formula  space group  case  theory  result
orthorhombic BiTi8O7  Cmmm, No. 65  biaxially strained by +1.2% in the (001) plane  DFT-PBE  DOS within ~0.4 eV of EF 0.567 states/eV per atom; spin polarisation of the electronic states near the Fermi level 11.34 %; maximum site-projected spin moment 0.210 μB; ΔE vs. the undeformed cell 3.444 meV per atom; average in-plane stress (tensile positive) 3.517 GPa
tetragonal Al2CoPt  P4/mmm, No. 123  -  SevenNet-0 (machine-learned potential)  C44 61.25 GPa; Voigt-Reuss-Hill Poisson ratio ν_VRH 0.401